Simulation summary

A surface Ga atom (bonded to 3 O; 2.5 Å below the adsorbate-free surface's top heavy atom) beside reacted Si2H6 (split into H3OSi (with O from the slab, with no bond to the surface) and SiH3 (on O)) on bare non-crystalline InGaZnO4 (coverage 0.86 per nm²) was studied in PBEsol ΔSCF on r²SCAN+rVV10 geometries (remark: its lab check passed, but had no case like this; one small patch, and a learned potential made the glass; its calibration, in a metal, may not carry over; other products may be lower), where its core-level Ga 2p3/2 binding energy (from the vacuum level of the adsorbate-free surface, calibrated to one measured line) equals 1122.73 eV.